Relaxed structures from a DFT study of a free-standing 0.39 nm thick (010) film of Cu3Al (Pmmn); with the a axis shorter than b, 3 atomic layers, both faces Al/Cu-terminated

They can include metastable forms, forms that only their symmetry keeps from distorting, and reference structures, such as a clean host or a free molecule. Many lattices were held, and may come from another functional.

A film (2 Al and 4 Cu atoms), relaxed in PBEsol:
6
Lattice="4.1885 0 0 0 4.4724 0 0 0 17.6" pbc="T T F"
Cu 0 1.538 7.572
Al 2.094 2.983 7.583
Cu 2.094 0.704 8.824
Cu 0 3.768 8.776
Al 0 1.489 10.017
Cu 2.094 2.934 10.028

A film (2 Al and 4 Cu atoms), relaxed in r2SCAN:
6
Lattice="4.1885 0 0 0 4.4724 0 0 0 17.6" pbc="T T F"
Cu 0 1.548 7.548
Al 2.094 2.991 7.587
Cu 2.094 0.712 8.828
Cu 0 3.76 8.772
Al 0 1.482 10.013
Cu 2.094 2.924 10.052
